Computed values

tetragonal SrHfO3 (space group I4/mcm), +2.25% uniaxial strain along [100] by WC → computed energy band gap 3.8 eV [experimental value: unstrained SrHfO3 (cubic perovskite, Pm-3m): band gap 6.1 eV]
magnesioferrite (Fe2MgO4), on the lattice of MnFe2O4 by LDA → magnetic moment per atom 1.4 μB/atom [experimental value: unstrained Fe2MgO4 (spinel, Fd-3m): saturation moment per atom 0.157 μB]
ordered HgSe0.5S0.5 (space group P-4m2) by Stillinger-Weber (force field) → average volume per atom 27 A^3/atom
body-centered cubic Nb by GFN1-xTB (tight binding) → bulk modulus B0 101 GPa [experimental value: bulk modulus 169 GPa (298 K, isothermal, ultrasonic)]